Computed values

NiNbO4 (I41md), (110) surface, 9.3 Å film by HISS => net spin moment 0.2 μB/atom
SrBi2O4 (C2/m), Lu_Bi center (site 1 of 2), 1 in 8 by rVV10 => calculated largest gap near EF 2.096 eV, calculated HOMO-LUMO gap 2.096 eV
La2ScRh4Ge3 (C222), Sb_Ge center (8-fold site), 1 in 9 by PET-OMat-S (machine-learned potential) => substitution energy -0.2 eV
TiAgIn, (11-20)-oriented slab, about 9 Å thick, with Mg for the outermost Ag by HSE12s (remark: doubtful) => work function φ 3.8 eV
La6Sn2NO (Fm-3m), Bi_Sn center, 1 in 8 by vdW-DF => D(E) averaged from about 0.4 eV below to about 0.4 eV above EF 0.837 states/eV per atom
Sc2Pd2Ag (P4/mbm), Zn substituting for Pd, 1 in 12 by DFT (PBEsol) => substitution energy 1.0 eV
Ti5In4Ga (P4/mmm), (110) surface, 6.2 Å film by DFT (r2SCAN) => mean nearest-neighbor separation 2.872 angstrom, film thickness (nucleus to nucleus) 4.532 angstrom, shortest interatomic distance 2.689 angstrom
Ba2TiSnO6 (Fm-3m), neutral Ti vacancy, 40-atom cell by DFT (PBEsol) (remark: doubtful: the moment doesn't fit the electron count, so bands are partly filled on this k-mesh) => total magnetization of the cell 3.463 μB, maximum site-projected spin moment 0.332 μB
(0001)-oriented Li2NiO2 surface (P-3m1), 14.8 Å film by WC => net spin moment 0.4 μB/atom
ordered GaTe0.125Se0.625S0.25 (P3m1) by HSE06+D3(BJ) => calculated largest gap near EF 1.268 eV, calculated HOMO-LUMO gap 1.268 eV
(110)-oriented Ta2MoMn surface (P4/mmm), 11.0 Å film by LDA (VWN) (remark: doubtful: it includes the strain energy of another functional's geometry) => surface formation energy 3.1 J/m²
(100)-oriented Ba2CrO3F surface (P4/nmm), 3.9 Å film by HISS => calculated electronic band gap 3.4 eV
BaSr4Zn (P4/mmm), (101) surface, 11.6 Å film by DFT (r2SCAN) => mean nearest-neighbor separation 3.551 angstrom, film thickness (nucleus to nucleus) 10.49 angstrom, shortest interatomic distance 3.116 angstrom
Y3AuAl3Si2 (P31m), neutral Vac_Au center, 54-atom cell, from the pure elements by r2SCAN+SOC (remark: doubtful: it includes the strain energy of another functional's geometry) => defect formation enthalpy ΔHf 1.4 eV
TiP2O6F2 (P-3) by rVV10 (remark: doubtful) => me* 2.42 m_0
MgZrPtAg (F-43m), Ti_Zr center, 1 in 8 by PET-OMat-S (machine-learned potential) => substitution energy 0.4 eV
TaSe2 (P-6m2), V substituting for Ta (site 1 of 3), 1 in 12 by DFT (r2SCAN) => maximum site-projected spin moment 1.742 μB
Al5As3Sb2 (R3m) by PET-MAD-S 1.6 (machine-learned potential) => ΔHf -0.4 eV per atom
AlB2-type vanadium diboride, Li_V center, 1 in 8 by PET-OMat-S (machine-learned potential) => substitution energy 1.4 eV
TaNb2VN4 (P-6m2) by DFT (LDA) (remark: doubtful: the average over energy may be far from the value at the Fermi level itself, and can even change the other way) => D(E) averaged from about 0.4 eV below to about 0.4 eV above EF 0.192 states/eV per atom
(010)-oriented BiInSe3 surface (Pnma), 4.1 Å film by hybrid DFT (HSE06) => electron affinity χ 4.1 eV
VAl12 (Im-3), neutral Va_Al center, 52-atom cell, Al-rich by SevenNet-l3i5 (machine-learned potential) => defect formation enthalpy ΔHf 0.9 eV
CaPb2SnTe4 (P2/m) by DFT (r2SCAN) => volume 34 Å3/atom
SrNi3Ge2 (P63/mmc) by DFT (PBEsol) => D(E) averaged from about 0.4 eV below to about 0.4 eV above EF 0.566 states/eV per atom